We ran PBEsol on cubic intermetallic SrTiIrGa (space group F-43m, no. 216) and found that its compression modulus is 118 GPa.
We ran rVV10 on trigonal Cr1 F6 Ge1 In1 (space group P3, no. 143) and found that its total magnetic moment per atom is 0.33 Bohr magnetons per atom.
When tetragonal NaZn2GaO4 (sodium zinc gallium oxide) (space group I-42m, no. 121) (ε_biax = +1% in the (110) plane) is calculated with SCAN, the theoretical smallest valence-to-conduction band gap at the same k-point is 2.018 eV.
When double perovskite LiLa2NbO6 ((001) in-plane biaxial strain of +1%, no out-of-plane cell relaxation) is calculated with r²SCAN, the static dielectric constant ε0 is 37.9.